First-principles data

| formula | system | theory | remark | result |
|---|---|---|---|---|
| S at the coincidence interface of Ru(0001) with Si-terminated 3C-SiC(111) | substituting on the most compressed Ru site, one solute atom per 0.76 nm², matched at 4:3 surface cells, rotated by 30°, SiC strained by 1.4% and 1.4% | r2SCAN meta-GGA | not checked against measurements; an idealized interface, with no sites tried inside the SiC | segregation energy from a substitutional site in bulk Ru (negative if bound) -0.22 eV |
| Y solute at the Σ7(21-30)[0001] STGB in hcp Ru | Ru substitutional site, 1.1 Å off the boundary plane, 1 solute/0.61 nm² | r2SCAN meta-GGA | this method missed its lab check | segregation energy from a substitutional site in bulk Ru (negative if bound) -1.85 eV |
| Cl-segregated Ru(0001)/TaN(0001) coincidence interface, with TaN in the WC prototype and N-terminated | solute coverage 1 atom per 1.01 nm², 16:13 coincidence cell, 13.9° rotation, TaN strained 2.2% and 2.2% | r2SCAN meta-GGA | not checked against measurements; an idealized interface, with no sites tried inside the TaN | segregation energy from a substitutional site in bulk Ru (negative if bound) (most stable site) -2.30 eV |
| Zn segregated to the coincidence interface between Ru(0001) and O-terminated alpha-quartz SiO2(0001) | solute at the most stable interstitial site, one per 0.82 nm², 13:4 coincidence cell, 13.9° rotation, SiO2 strained by -0.9% and -0.9% | r2SCAN meta-GGA | not checked against measurements; an idealized interface, with no sites tried inside the SiO2; may depend strongly on the coverage | segregation energy from a substitutional site in bulk Ru (negative if bound) -1.28 eV |